A Zn atom (bonded to 4 O; 3.29 Å from the defect) at an O vacancy holding two H (charge 0; as two H on metals; the missing O was bonded to 2 In, 1 Ga and 1 Zn; nearest metals Zn at 2.0 Å, Ga at 2.4 Å, In at 2.5 Å, In at 2.5 Å and Ga at 3.3 Å) in InGaZnO4 (amorphous, low density, 4.75 g/cm³) was studied in r²SCAN (remark: not checked against measurements; a learned potential made the glass; with the core hole its sign may differ), where its initial-state Zn 1s binding-energy shift (relative to its element's mean in the defect-free film) equals -0.22 eV and its initial-state Zn 1s binding-energy shift (relative to the same atom without the defect) equals 0.00 eV.
The reaction N-H* + MoO2Cl2 → N-MoO2Cl* + HCl at a full inhibitor layer of CF3C2H4SH (bound by CF3C2H4SH + NH2* → C3H4SF3* + NH3; 3.4 per nm²) on a-Si3N4 slab terminated by NH2 (4.3 nm⁻²) and NH (4.3 nm⁻²) (A = 1.16 nm² per cell) was studied in r2SCAN+rVV10 (remark: not checked against measurements; its edge-sharing tetrahedra may be unusually reactive; one patch of a glass that a learned potential made; the separated products may be too high; the slab has a lower form), where its reaction energy (from the separated reactants to the separated products) equals 0.90 eV.
Within rev-vdW-DF2, Ta(NH2)Cp(CO) adsorbed on N-terminated ε-TaN(10-11) is found to have a net Bader charge on the adsorbate of -0.50 e, a work function change on adsorption (one adsorbate per 1.12 nm²) of -0.59 eV and a highest harmonic wavenumber of the adsorbate of 3409 cm-1.
Within ωB97X-D3(BJ), gaseous Rh(allyl)3⁺ (doublet, cation of: tris(allyl)rhodium) is found to have a zero-point energy of 5.881 eV.